DFT results

## Ba2O5Sc2 (No. 46)
DFT (r2SCAN) results
pressure coefficient of the band gap dE_g/dP: -8.3 meV/GPa
theoretical band gap volume deformation potential: 0.89 eV
theoretical derivative of the smallest direct gap with respect to ln V: 0.89 eV
B: 108 GPa